Computed values

Crystal & Symmetry & System & Functional & Remark & Result \\
\hline
gas-phase dissociation SnCl3(dmae) → SnCl3 + dmae & - & dmae: 2-dimethylaminoethoxo & r²SCAN-D4//ωB97X-D3(BJ) & not checked against measurements & bond dissociation energy at 0 K 3.29 eV \\
amorphous In-Ga-Zn oxide (In:Ga:Zn = 2:1:1) & - & O atom (bonded to 2 In and 1 Ga; 2.04 Å from the defect) at interstitial H (charge -1; as a hydroxyl; nearest metals Ga at 2.4 Å, In at 2.5 Å, In at 2.6 Å, Zn at 2.7 Å and In at 3.0 Å) & HSE06 on r²SCAN geometries & such values missed their lab check; a learned potential made the glass; it may ionize in a larger cell; metals trap two of the electrons, and in HSE06 such forms are almost never as stable as charge +1 & quadrupole coupling C_Q of ¹⁷O 5.16 MHz \\
TaSi2 & P6222 & Mo migration by the vacancy mechanism, on Ta's site, paired with a vacancy of Ta & DFT (r2SCAN) & - & Bader charge of Mo (at the transition state) 0.28 e; magnetic moment of Mo (at the transition state) 0.0 μB; relaxation volume (at the transition state) 1.0 Å³; shortest Mo-Si distance (at the transition state) 2.57 Å; shortest Mo-Ta distance (at the transition state) 3.27 Å \\
N–Ca pair (neutral atoms, isolated) & - & state: lowest found, energy reference: free atoms & scalar-relativistic CCSD(T) & not checked against measurements; the basis may hold a barely bound electron too tightly & interaction energy (0.5 Å apart) 384.5 eV \\
gaseous YMe3 & - & name: trimethylyttrium & binary-encounter-Bethe (BEB) theory on Hartree-Fock orbitals with an ωB97M-V threshold & not checked against measurements; Hartree-Fock's electronic state may differ from DFT's & total electron-impact ionization cross section at 10 eV 0.569 Å²; total electron-impact ionization cross section at 12 eV 1.64 Å²; total electron-impact ionization cross section at 15 eV 3.58 Å²; total electron-impact ionization cross section at 20 eV 7.20 Å²; total electron-impact ionization cross section at 30 eV 11.6 Å²; total electron-impact ionization cross section at 50 eV 14.7 Å² \\
gaseous GeCl3(OSiH3) & - & name: trichloro(siloxy)germane & ωB97X-D3(BJ) & - & Hirshfeld charge on the Ge atom 0.50 e; Hirshfeld charge on each Cl atom -0.11 e; Hirshfeld charge on the siloxo ligand -0.19 e \\
a-HfO2 with an OH site density of 6.7 sites/nm² & - & reaction O-H* + Hf(MeCp)2Me2 → O-Hf(MeCp)Me2* + MeCpH (Hf(MeCp)2Me2 = dimethylbis(methylcyclopentadienyl)hafnium) at a full inhibitor layer of bis(dimethylamino)dimethylsilane (bound by SiMe2(NMe2)2 + H* → SiC4H12N* + C2H7N; 1.7 per nm²), at a gas pressure of 10 Pa, in a 1.19 nm² simulation cell & transition-state theory on rev-vdW-DF2//r²SCAN+rVV10 & not checked against measurements; a higher saddle may lie on the way; a surface atom is drawn up, over an unknown barrier; an unconfirmed saddle; crowded by its periodic images; one patch of a glass that a learned potential made; with estimated vibrations & log10 of the rate constant of the reaction from the adsorbed state in s⁻¹ (250 °C) -18.6 \\
gaseous MoO(NH2)2⁻ & - & doublet, anion of: diamidooxomolybdenum & ωB97M-V//ωB97X-D3(BJ) & - & electronic energy of the quartet relative to the doublet 0.35 eV \\
NiGe2 & Cmce & crystal structure from r²SCAN, lattice constants ordered c < b < a & DFT (r2SCAN) & - & mean Fermi velocity 7.13 ×10⁵ m/s \\
Si4O5N2/Si(001) & - & Si dangling bond (backed by three Si, a model of the Pb1 centre) near the interface, 1.0 Å into the Si from interface 2, total charge +1, reaction: Si-H → bare Si + H in a nearby bond & hybrid DFT (HSE06) & one path at one site in one model; the products have a lower arrangement; this method missed its lab check & reverse barrier 0.23 eV \\
gas-phase dissociation Cu(NH2)(acac) → Cu(acac) + NH2 & - & acac: acetylacetonato & r²SCAN-D4//ωB97X-D3(BJ) & not checked against measurements; the double hybrid and the other functionals disagree & bond dissociation energy at 0 K 2.74 eV \\
Si(111) with a monolayer of H (one on each outermost Si atom) & - & etch step (*Si)3SiH + I(g) → (*Si)3Si• + HI(g) (I• taking H), supercell cross-section 1.15 nm² & RPBE//r²SCAN+rVV10 & not checked against measurements; the product is barely a minimum & desorption energy of the gaseous product -0.07 eV \\
reduced-density amorphous InGaZnO4 (ρ = 5.24 g cm⁻³) & - & In atom (neighbours O at 2.09, 2.15, 2.17 and 2.19 Å; nearest metal Zn at 2.91 Å; 2.23 Å from the defect) at an O vacancy (charge +1; the missing O was bonded to 1 In, 1 Ga and 1 Zn; nearest metals Ga at 1.7 Å, In at 2.2 Å, Zn at 3.0 Å, Zn at 3.4 Å and Zn at 3.8 Å) & HSE06 on r²SCAN geometries & not checked against measurements; a learned potential made the glass; this method's Ga and In couplings were 30 to 70% too small in two measured radicals; the isotropic part lacks core polarization; this form is never the stable one in HSE06 & isotropic ¹¹⁵In hyperfine coupling 568 MHz; principal ¹¹⁵In hyperfine value (smallest in size) 525 MHz; principal ¹¹⁵In hyperfine value (middle in size) 527 MHz; principal ¹¹⁵In hyperfine value (largest in size) 652 MHz \\
one Ni atom on free-standing pristine monolayer 1H-MoTe2 & - & at the transition state for passing through & r²SCAN+rVV10 & - & deformation energy of the sheet 1.17 eV \\
SiC & P6_3mc & Ge_C at the (0001) double Shockley stacking fault (2SSF) of type (6,2), 4H polytype, Zhdanov notation read towards the Si face, charge state 0 & HSE06 on r²SCAN geometries (VASP) & not checked against measurements & segregation energy (on the site nearest the fault plane, negative if bound, from the bulk's cubic site) 0.020 eV; segregation energy (on the lowest site near the fault, negative if bound, from the bulk's cubic site) 0.010 eV \\
reaction GaBr2I(g) + e⁻ → GaBrI⁺(g) + Br(g) + 2e⁻ & - & - & r²SCAN-D4//ωB97X-D3(BJ) & not checked against measurements & thermochemical threshold energy at 0 K 11.14 eV \\
amorphous In-Ga-Zn oxide (In:Ga:Zn = 1:3:6) & - & O atom (bonded to 1 Ga and 2 Zn; 3.23 Å from the defect) at an O vacancy holding one H (charge +1; as H on metal; the missing O was bonded to 2 Ga and 2 Zn; nearest metals Ga at 1.9 Å, Zn at 2.1 Å, Zn at 2.5 Å, Ga at 3.0 Å and Zn at 3.1 Å) & LAK on r²SCAN geometries & such values missed their lab check; a learned potential made the glass & quadrupole coupling C_Q of ¹⁷O 4.61 MHz \\
a-Al2O3 with an OH site density of 7.2 sites/nm² & - & reaction O-H* + MoCp2H2 → O-MoH2(C5H5)* + CpH (MoCp2H2 = bis(cyclopentadienyl)dihydridomolybdenum) at a full inhibitor layer of aniline (bound by aniline + OH* → C6H6N* + H2O; 4.5 per nm²), less one molecule per cell,, at a gas pressure of 10 Pa, in a 1.11 nm² simulation cell & transition-state theory on rev-vdW-DF2//r²SCAN+rVV10 & not checked against measurements; from a constrained structure, not a true saddle; one patch of a glass that a learned potential made; the slab has a lower form; with estimated vibrations & log10 of the rate constant of the reaction from the adsorbed state in s⁻¹ (250 °C) -45.9 \\
reaction Ru(dmbd)(CO)2* → Ru(CO)2* + dmbd* on Ru(10-11) & - & dmbd: 2,3-dimethylbutadiene & rev-vdW-DF2 & this method missed its lab check; DFT didn't follow the whole path & activation barrier from the adsorbed reactant 0.71 eV \\
C2H4 adsorbed on Si-terminated ZrSi2(021) (axes c < a < b) & - & - & detailed balance with unit sticking on r²SCAN+rVV10//rev-vdW-DF2 & the same calculation in rev-vdW-DF2 missed its lab check on binding energies & log10 of the desorption rate constant in s⁻¹ (200 °C) 1.9; log10 of the desorption rate constant in s⁻¹ (300 °C) 4.5; log10 of the desorption rate constant in s⁻¹ (400 °C) 6.3 \\
LaAlO3 crystallized in a perovskite lattice & - & (001) film at +3% biaxial strain, space group Imma, pseudocubic axes a ≤ b & r²SCAN+rVV10 & this method missed its lab check; r2SCAN+rVV10 missed a lab check of how strain shifts anatase's soft mode & soft-mode frequency along a 141 cm-1; soft-mode frequency along b 141 cm-1; soft-mode frequency along c 171 cm-1; soft-mode share of the ionic permittivity along a 0.49; soft-mode share of the ionic permittivity along b 0.49; soft-mode share of the ionic permittivity along c 0.80 \\
reaction Ni(iPr-amd)2* → Ni(iPr-amd)* + iPr-amd* on Al/Ni-terminated NiAl(110) precovered with 0.6 iPr-amd per nm² & - & 1.64 nm² cell, iPr-amd: N,N'-diisopropylacetamidinate & harmonic transition-state theory on RPBE//rev-vdW-DF2 & the barrier may be far too high, as the top wasn't joined to the reactant; no saddle, as the path falls straight to the products; may be too fast, as any rise to the separated fragments isn't counted; the reactant is unbound in this method, so this means little & log10 of the forward rate constant in s⁻¹ (200 °C) -16.0; log10 of the forward rate constant in s⁻¹ (300 °C) -11.8; log10 of the forward rate constant in s⁻¹ (400 °C) -8.7 \\
surface dissociation step AlH(CH2CHCH2)* + * → Al(CH2CHCH2)* + H* on Al/Co-terminated CoAl(110) & - & - & harmonic transition-state theory on optB88-vdW//rev-vdW-DF2 & the same calculation in rev-vdW-DF2 missed its lab check on barriers & log10 of the forward rate constant in s⁻¹ (200 °C) 12.8; log10 of the forward rate constant in s⁻¹ (300 °C) 12.9; log10 of the forward rate constant in s⁻¹ (400 °C) 13.0; log10 of the backward rate constant in s⁻¹ (300 °C, per site at unit coverages) 8.7 \\
Si–Lu pair (neutral atoms, isolated) & - & state: lowest found, energy reference: free atoms & scalar-relativistic LDA & not checked against measurements & interaction energy (0.6 Å apart) 766.9 eV; interaction energy (0.7 Å apart) 447.5 eV; interaction energy (0.8 Å apart) 278.1 eV; interaction energy (0.9 Å apart) 178.1 eV; interaction energy (1 Å apart) 114.0 eV; interaction energy (1.1 Å apart) 72.47 eV \\